Computed values

| Formula | Space group | System | Theory | Remark | Result |
|---|---|---|---|---|---|
| InGaZnO4 (amorphous, low density, 5.24 g/cm³) | - | O atom (bonded to 1 In, 1 Ga and 1 Zn at 1.81 to 2.08 Å), non-defective cell, melt-quench realization 8 | r²SCAN with semicore states | such values missed their lab check; a learned potential made the glass | ¹⁷O quadrupolar coupling constant C_Q 5.21 MHz |
| MnP-type NiSi(010) / CsCl-type IrAl(110) junction | - | written bottom/top, 4:9 surface unit cells matched, mismatch strain up to 1.9%, each crystal twisted by 9° from the previous one (close-packed rows) | r²SCAN | this method missed its lab check; an idealized interface | W_adh for NiSi (bottom)/IrAl (top) 3.14 J/m^2 |
| the reaction Al(CH3CH(CH2)CH3)F* → AlF* + CH3CH(CH2)CH3* on Al/Co-terminated CoAl(110) | - | - | harmonic transition-state theory on rev-vdW-DF2 | this method missed its lab check on barriers | decadic logarithm of the forward rate coefficient in s⁻¹ at 200 °C 9.4; decadic logarithm of the forward rate coefficient in s⁻¹ at 300 °C 9.9; decadic logarithm of the forward rate coefficient in s⁻¹ at 400 °C 10.2; log10 of the reverse rate constant in s⁻¹ at 300 °C, per site at unit coverages 7.0 |
| an isolated pair of neutral Mg and Si atoms | - | lowest electronic state found, relative to the separate atoms | scalar-relativistic PBE0 | not checked against measurements | potential energy of interaction with the atoms 1.4 Å apart 12.76 eV; potential energy of interaction with the atoms 1.5 Å apart 9.232 eV; potential energy of interaction with the atoms 1.6 Å apart 6.305 eV; potential energy of interaction with the atoms 1.8 Å apart 2.379 eV; potential energy of interaction with the atoms 2 Å apart 0.275 eV; potential energy of interaction with the atoms 2.2 Å apart -0.721 eV |
| amorphous In-Ga-Zn oxide (In:Ga:Zn = 3:1:2) | - | Zn atom (bonded to 4 O; 3.86 Å from the defect) at interstitial H (charge +1; as a hydroxyl; nearest metals Zn at 2.2 Å, Ga at 2.5 Å, Ga at 2.8 Å, Zn at 2.8 Å and In at 3.0 Å) | r²SCAN | such values missed their lab check; a learned potential made the glass | C_Q(⁶⁷Zn) -18.8 MHz; η (EFG) 0.61 |
| Si3N4 on the polar planes of Al0.25Ga0.75N | - | N atom (bonded to 3 Si at 1.65 to 1.76 Å; 3.0 Å from the defect's centre; 5.5 Å into the amorphous Si3N4 from the interface at the metal face (0001) of Al0.25Ga0.75N) at an N vacancy (charge +1; 3.4 Å into the amorphous Si3N4 from the interface at the metal face (0001) of Al0.25Ga0.75N) in a stack | PBEsol ΔSCF on HSE06 geometries | atoms' shifts narrowly missed their lab check; one small model of the interface | N 1s core-level shift (CLS) referenced to the same atom in the defect-free cell 0.06 eV; N 1s binding-energy shift excluding final-state screening, vs. the same atom with no defect 0.15 eV; final-state term of ΔEB(N 1s) relative to the same atom in the defect-free model -0.09 eV |
| Hf/C co-substituted wurtzite Al0.67Sc0.33N (2.08% of cation sites Hf, 2.08% of anion sites C) | - | unstressed, disorder represented by a single Al31Sc16HfCN47 quasirandom cell | GGA-PBEsol | - | longitudinal wave velocity along the c axis at constant electric displacement 8.15 km/s |
| bare Mo(110) following hydrogen adsorption, 7.2 × 10¹⁴ cm⁻² H added | - | reaction 1/2 H2(g) → H(surface), lateral cell area of 0.84 nm² | RPBE//r²SCAN+rVV10 | r2SCAN+rVV10 missed its lab check | mean energy of reaction for building up this coverage from zero -0.61 eV; average ΔE of reaction over the coverage range from 4.8 per nm² to the present coverage -0.64 eV |
| gas-phase dissociative electron attachment e⁻ + Ga(C5Me5)Me → GaMe + C5Me5⁻ | - | - | PBE0-D3(BJ)//ωB97X-D3(BJ) | not checked against measurements | thermochemical threshold at 0 K -0.09 eV |
| wurtzite gallium nitride | - | substitutional iron on the gallium site complexed with a gallium-site vacancy, charge -2, spin 3, about C1 symmetry, nucleus: Ga with 4 N at 1.92 to 1.96 Å, 5.54 Å from the atom with the most spin | PBEsol on HSE06 geometries | not a gapped ground state in this method | ⁶⁹Ga nuclear quadrupole coupling eQV_zz/h 13.3 MHz; spin density integrated over the atom's Voronoi cell -0.003 electrons |
| tellurantimony (antimony(III) telluride) | - | substitutional silicon on the tellurium site, site 3a, first shell 6 × Sb at 3.17 Å on average, μi = μi(elemental) | rev-vdW-DF2 with HSE06 band edges | an unsure finite-size correction; not checked against measurements | formation energy (EF = Eg/2) 1.21 eV; defect charge state q (EF at midgap) -2 e |
| L12 AlZr3 | - | - | rev-vdW-DF2 | not checked against measurements | harmonic-level free energy change on formation from the elements at 200 °C -0.295 eV per atom; harmonic-level free energy change on formation from the elements at 300 °C -0.292 eV per atom; harmonic-level free energy change on formation from the elements at 400 °C -0.289 eV per atom |
| RuCl2(CO)2 adsorbed on Ru(0001) precovered with 4.9 I per nm² | - | 1.02 nm² cell | rev-vdW-DF2 | - | nearest-neighbour distance from adsorbate Ru to surface Ru 2.94 Å; shortest Cl–Ru bond length between adsorbate and surface 2.40 Å; length of the longest Ru-C bond within the adsorbed species 1.89 Å; r(C–O) within the adsorbate 1.16 Å; length of the longest Ru-Cl bond within the adsorbed species 2.40 Å |
| wurtzite GaN with Zn on 25% of the cation sites and Nb on 12.5% of the cation sites | - | stress-free, one quasi-random Ga30Zn12Nb6N48 cell | r²SCAN+rVV10 | this method missed its lab check | ε∞,⊥ 6.28; high-frequency dielectric constant parallel to the c axis 6.66 |
| TaN | P-6m2 | B trapped at a vacancy of Ta, B next to 2 N | RPBE on rescaled r²SCAN geometries | not checked against measurements | Eb of interstitial B to the vacancy (no ZPE, Eb > 0 for attraction) 3.48 eV; trapping energy of interstitial boron at the vacancy (positive if trapping is favourable, including r2SCAN zero-point energy) 3.48 eV |
| thermal atomic layer deposition of Rh on Rh(111) from RhF6 and H2, with RhF6 dosed first | - | doses: 10 Pa for 2 s then 100 Pa for 10 s, with 5 s purges | a mean-field microkinetic model on RPBE//rev-vdW-DF2 (worse than guessing on published processes) | this model missed its lab check; saturation is unsure, as dense layers rebuild the surface; etching; that may be false, as this functional puts deposition too far uphill; etching may be this functional's error | net Rh atom uptake per ALD cycle at 400 °C -1.3 atoms/nm² |
| an adlayer of CN on Si-terminated TiSi(210) (axes b < c < a) | - | 0.97 nm² cell | optB88-vdW//rev-vdW-DF2 | not checked against measurements; the surface itself rearranges; at best metastable in rev-vdW-DF2 | adlayer energy of formation normalized per adsorbate, 11.3 adsorbates per nm², reference gases CH4, NH3 and H2 2.79 eV |
| bare monoclinic ZrO2(-111) | - | reaction Hf(NMe2)3* → Hf(NMe2)2* + NMe2* (further dissociation; following Hf(NMe2)4 → Hf(NMe2)3* + NMe2*; the grafted Hf is bonded to three O of the surface), 1.33 nm² cell | ωB97M-V//r²SCAN+rVV10 | not checked against measurements | ΔrE 1.36 eV |
| Ga-Zn-O in the amorphous phase (Ga:Zn at. ratio 5:1) | - | O atom (neighbours Ga at 1.90 Å (which has 3 O), Ga at 1.91 Å (5 O), Ga at 1.97 Å (5 O); 3.41 Å from the defect) at an O vacancy (charge +1; the missing O was bonded to 3 Ga; nearest metals Ga at 1.9 Å, Ga at 2.1 Å, Ga at 2.4 Å, Ga at 2.4 Å and Ga at 3.2 Å) | HSE06 on r²SCAN geometries | a learned potential made the glass; this form is never the stable one in HSE06 | s-projected atomic spin population (PAW sphere) 0.007 electrons; np↑ − np↓ within the atomic PAW sphere 0.059 electrons |
| gaseous Ge(O)Me2 | - | name: dimethyloxogermanium | PBE0-D3(BJ)//ωB97X-D3(BJ) | not checked against measurements | vertical ionization potential 8.97 eV; adiabatic IP 8.65 eV; electron affinity E(optimized neutral) − E(optimized anion) 0.70 eV; anion vertical detachment energy 1.61 eV |
| MoS2 (3 layers, stacking AbA/CaC/AbA) | - | registry given bottom first, anions in caps | rev-vdW-DF2 | not checked against measurements | in-plane lattice parameter a constrained to the monolayer value 3.163 Å; areal binding energy per interlayer interface 22.61 meV Å⁻²; electrostatic potential of the top vacuum region relative to the bottom one 0.0 mV; perpendicular 2D polarization P⊥ (positive from bottom to top) 0.000 pC/m |
| product complex of the gas-phase reaction Ru(EtCp)2 + Si(NH2)4 → Ru(NHSi(NH2)3)(EtCp) + EtCpH | - | singlet; second reactant: a molecular model of an amino group; surface modeled: silicon nitride; EtCpH: 1-ethylcyclopentadiene | r²SCAN-D4//ωB97X-D3(BJ) | not checked against measurements | enthalpy change from the free reactants at 298 K 139.3 kJ/mol |
| Sb-doped 4H-SiC (P6₃mc, 1.56% of C sites substituted, 7.6×10²⁰ cm⁻³) | - | periodically repeated neutral dopants, h site coordinated by 4 Si, r2SCAN lattice constants of the pristine host, site symmetry 3m, no SOC | r²SCAN | not checked against measurements; another form is close in energy, and other methods may prefer it | εF − εc for the undoped host with a jellium background at matched electron concentration 0.290 eV |
| In2O3 with an amorphous structure | - | O atom (bonded to 4 In; 3.31 Å from the defect) at an O vacancy (charge 0; the missing O was bonded to 4 In; nearest metals In at 1.8 Å, In at 2.0 Å, In at 2.6 Å, In at 3.0 Å and In at 3.7 Å) | HSE06 on r²SCAN geometries | such values missed their lab check; a learned potential made the glass; it may ionize in a larger cell | ¹⁷O quadrupolar coupling constant C_Q -3.12 MHz |
| the reaction ScCp2* + AlH(CH3)2Cl* → ScHCp2* + Al(CH3)2Cl* on Al/Sc-terminated Al3Sc(111) | - | - | rev-vdW-DF2 | the saddle is only one stage's, and another may be higher; DFT didn't follow the whole path | TS Al···H distance (bond cleavage) 2.26 Å; scandium-hydrogen distance in the activated complex (bond being formed) 2.14 Å; rigid-slab imaginary frequency at the first-order saddle point, given as a positive number 134 1/cm; net charge on the adsorbate at the saddle point (Bader partitioning) -0.64 e; ZPE(TS) − ZPE(reactant state) 0.01 eV |
| reactant complex of the gas-phase ligand exchange MoCp2Cl2 + AlH3 → MoHCp2Cl + AlH2Cl | - | S = 0 | PW6B95-D3(BJ)//ωB97X-D3(BJ) | not checked against measurements | enthalpy change from the free reactants at 298 K -115.1 kJ/mol |
| amorphous In-Ga-Zn oxide (In:Ga:Zn = 2:1:1) | - | Zn atom (neighbours O at 1.87, 1.88 and 1.99 Å; nearest metal Ga at 2.98 Å; 1.96 Å from the defect) at an O vacancy (charge +1; the missing O was bonded to 1 Ga and 2 Zn; nearest metals Ga at 1.8 Å, Zn at 2.0 Å, Zn at 2.8 Å, Zn at 3.0 Å and Zn at 3.3 Å) | HSE06 on r²SCAN geometries | not checked against measurements; a learned potential made the glass; the isotropic part lacks core polarization; this form is never the stable one in HSE06 | A_iso(⁶⁷Zn) 25.9 MHz; zinc-67 principal hyperfine parameter A of smallest magnitude 17.3 MHz; ⁶⁷Zn hyperfine principal value (intermediate in magnitude) 22.9 MHz; principal value of A(⁶⁷Zn) with the largest magnitude 37.6 MHz |
| clean W(110) | - | reaction HfCp2Cl2 → Hf(C5H5)2Cl* + Cl* (HfCp2Cl2 = dichlorobis(cyclopentadienyl)hafnium) at a full inhibitor layer of acetic acid (bound by AcOH → C2H3O2* + ½ H2; 7.4 per nm²), less one molecule per cell,, lateral cell area: 1.48 nm² | r²SCAN+rVV10 | not checked against measurements; a product has no bond to the surface, and might desorb; the inhibitors move aside, over an unknown barrier | adsorbed-product state energy with respect to the isolated reactants 0.37 eV |
| protolytic elimination of CH3CHCH2 from Ir(CH2CHCH2)(CO)3 + HI to form IrI(CO)3 in the gas phase | - | - | CCSD(T)//ωB97X-D3(BJ) | the same calculation in ωB97M-V missed its lab check on transition metals' reaction enthalpies | enthalpy change from reactants to products at 298 K -89.1 kJ/mol |
| anatase-type TiO2 containing 2 interstitial H and 1 Ti-site Zn for every 8 formula units | - | lowest in energy of the arrangements tried, cell shape and volume relaxed | r²SCAN+rVV10 | this method missed its lab check; these methods wrongly put other TiO2 phases below rutile | ΔE vs. rutile 38.5 meV per formula unit |
| zinc-blende boron arsenide | - | substitutional germanium on the boron site, defect charge +1, concentration 1e20 cm⁻³, carrier-phonon scattering not included | HSE06 (partly with r²SCAN force constants) + T-matrix and Boltzmann transport | the same calculation in r2SCAN missed its lab check on dopants that give free carriers; from a small supercell, whose images affect the defect strongly | average phonon-defect scattering rate at 1.5 THz 0.23 ns⁻¹; average phonon-defect scattering rate at 2 THz 0.90 ns⁻¹; average phonon-defect scattering rate at 3 THz 13 ns⁻¹; average phonon-defect scattering rate at 4 THz 130 ns⁻¹; average phonon-defect scattering rate at 6 THz 51 ns⁻¹; average phonon-defect scattering rate at 8 THz 21 ns⁻¹ |
| Ge(100)-(2×1), with one OH and one H on each dimer, and every OH on the same side of the row | - | band of the symmetric Si-C stretch of CH3 bonded to Si (one mode per cell) at the reacting site after the step O-H* + SiMe3(NMe2) → O-SiMe3* + HNMe2, 1.3 nm² cell | r²SCAN+rVV10 | the product may have lower forms | ω_harm 632 1/cm |